Calculated properties

With PBE+D3(BJ), we obtain for In3GaSe2S2 (space group P3m1) an elastic constant C$_{13}$ of 12.47 GPa, an elastic constant C$_{33}$ of 40.01 GPa, an elastic constant C$_{44}$ of 9.42 GPa and a VRH Poisson's ratio of 0.269. With DFT-LDA, we obtain for ordered Mg$_{0.5}$Cd$_{0.25}$Zn$_{0.25}$O (space group P3m1, trigonal) an elastic constant C$_{13}$ of 102.3 GPa, an elastic constant C$_{33}$ of 199.7 GPa and an elastic constant C$_{44}$ of 30.82 GPa. With DFT (PBE), we obtain for ordered Sc$_{0.5}$In$_{0.5}$N (space group R$\bar{3}$m, rhombohedral) an elastic constant C$_{13}$ of 88.10 GPa, an elastic constant C$_{33}$ of 338.9 GPa and an elastic constant C$_{44}$ of 76.52 GPa. With DFT (PBEsol), we obtain for MoTaC$_{2}$ (space group P$\bar{6}$m2, hexagonal) an elastic constant C$_{13}$ of 165.1 GPa, an elastic constant C$_{33}$ of 825.1 GPa, an elastic constant C$_{44}$ of 174.3 GPa, a VRH Poisson's ratio of 0.263, a longitudinal sound velocity v$_{l}$ (polycrystalline) of 7.118 km s⁻¹ and a transverse elastic wave velocity in the polycrystal of 4.038 km s⁻¹.